Simulation summary

HgPF6Br in P1, two-dimensional crystal, N = 2 layers
functional: rVV10
remark: doubtful
EA: 9.8 eV

(100) In2AlN3 surface in I-4m2, 10.1 Å slab
functional: PBEsol
EA: 4.7 eV

Co2TeO3Cl2, Se replacing O (site 2 of 2) in a sheet, 1 out of 12
functional: HISS
remark: doubtful
EA: 5.2 eV

Bi2O2BrI in P4mm, two-dimensional crystal, 1L
functional: HSEsol
remark: doubtful
EA: 4.8 eV

(010) OsBiSe surface in P21/c, 12.8 Å slab
functional: HSE06
EA: 4.3 eV

(10-11) rubidium hafnium chloride surface in R-3, 11.6 Å slab
functional: PBEsol
EA: 2.7 eV

Zr3S2Se4, sheet
functional: HISS
EA: 5.0 eV

(010) CuMnBiSe3 surface in P21/m, 3.9 Å slab
functional: HISS
remark: not the ground state
EA: 4.1 eV

Ti2VSn2S10 in C2/m, sheet, 2 layers
functional: HSE06+D3(BJ)
remark: doubtful: this k-mesh is coarse for a metal
EA: 5.9 eV

(11-20) Ga2Al2P3As surface in P3m1, 9.7 Å slab
functional: LDA
EA: 4.2 eV

(100) ordered Mg0.5Cd0.5S surface in Pna21, 3.5 Å slab
functional: HSE06
EA: 2.9 eV

BaCu2Sb2Se6 in P-1, (010) surface, 20.4 Å film
functional: HSE06
EA: 4.6 eV

CrPd2O6, two-dimensional crystal
functional: PBEsol+U
EA: 7.5 eV

(100) BeZn3S4 surface in I-42m, 10.5 Å slab
functional: HSE06
EA: 4.7 eV

lutetium orthovanadate, thin film exposing the (001) face, ca. 8 Å thick, in the ordered crystal's own setting, outermost O sites occupied by S
functional: HLE16
EA: 7.5 eV

(10-10) LiTl2TiCl6 surface in R-3, 4.0 Å slab
functional: PBEsol
remark: doubtful: the smearing may have much effect on the result
EA: 3.8 eV